Calculations on a vacancy of B next to interstitial H in BN (F-43m) (charge +1, spin 3/2, about C3v symmetry, nucleus: B with 4 N at 1.55 to 1.56 Å, 3.12 Å from the atom with the most spin, mean of 3 alike) with PBEsol on HSE06 geometries (remark: a state with opposed spins is lower; not HSE06's ground state; not a gapped ground state in this method) yield a ¹¹B Fermi contact term A_iso of -0.68 MHz, a dipolar hyperfine coupling T of ¹¹B (A∥ = a_iso + 2T) of 0.36 MHz, an e²qQ/h for ¹¹B of 0.12 MHz and a site spin magnetisation (Voronoi-cell integration) of 0.003 electrons.